First-principles data

Calculations on the (100) surface of InP (indium phosphide) (P4₂/mnm, tetragonal) (17.9-Å-thick slab) with LDA (remark: doubtful: it includes the strain energy of another functional's geometry) yield a surface energy per unit area of 0.55 J/m2. Experiment gives InP (F-43m) a surface energy of 0.86 J/m² (single crystal, (110) face, indentation bend fracture).